Computed values

Within HSE, interstitial H paired with a substitutional Mg impurity in cubic diamond (C) (charge 0, spin 1/2, about Cs symmetry, nucleus: Mg with 1 H at 1.56 Å and 10 C at 1.80 to 2.49 Å, part of the defect, 1.8 Å from the atom with the most spin) (remark: the sign means little, as η is near 1) is found to have a ²⁵Mg quadrupolar coupling constant CQ of -29.9 MHz and an EFG asymmetry parameter η of 0.95.

Within r2SCAN+rVV10 on rescaled r2SCAN geometries, interstitial F in trigonal Ta2C [P-3m1] (under 1 bar of F2, if no compound forms) (remark: not checked against measurements; beyond the dilute limit, so only a formal value) is found to have a common logarithm of the equilibrium F-to-host atom ratio in solid solution at 100 °C of 8.7, a common logarithm of the equilibrium F-to-host atom ratio in solid solution at 400 °C of 2.6 and a common logarithm of the equilibrium F-to-host atom ratio in solid solution at 800 °C of -0.2.